Simulation summary

crystal	symmetry	system	method	remark	calculated bandgap energy [eV]
Cd3ZnSTe3	R3m	+3% biaxial strain in the (11-20) plane, other dimensions held	TM	-	0.29
Al2MnV	F-43m	[110] axis strained uniaxially by -2%	DFT-HSE06	doubtful: the k-points may have missed a band edge, or a crossing of bands	0.26
Ga2Sr	P6/mmm	-	OFR2	-	0.00
PtNi2Ga3	P4/mmm	-	DFT-r2SCAN	-	0.00
Ag2Lu2O5Se2Sr3	I4/mmm	fixed Sr3Sc2Ag2O5Se2 cell	DFT-HSE06	-	2.35
SSe4SnTeW2	Cm	-	r2SCAN+rVV10	-	0.24
anti-CdI2-type OTi2	P-3m1	-	DFT-PBEsol	-	0.00
AlAsGa2InP3	Pm	-	BLYP	-	1.01